Within r²SCAN+U, Mn2Ti3O8 (space group C2/m) (at 300 K) is found to have an a-axis lattice thermal conductivity of 3.9 W/m-K, a lattice thermal conductivity along the b axis of 4.2 W/m-K and a κ_ph ∥ c of 4.7 W/m-K.